1. amorphous InGaZnO4 generated with a cooling rate of 3 K/ps, O atom (bonded to 3 In and 1 Zn; 2.70 Å from the defect) at interstitial H (charge +1; as a hydroxyl; nearest metals Zn at 2.4 Å, Zn at 2.5 Å, In at 2.6 Å, In at 2.8 Å and Ga at 3.3 Å): r2SCAN (remark: such values missed their lab check; a learned potential made the glass) quadrupole coupling C_Q of ¹⁷O -2.02 MHz, field-gradient asymmetry η 0.09